Rb2ScAlF4Cl4 [#139] | HSE (remark: doubtful: it includes the strain energy of another functional's geometry) | excess enthalpy over a mechanical mixture of P4/mmm RbScF2Cl2 and P4/mmm RbAlF2Cl2: -13.86 meV atom⁻¹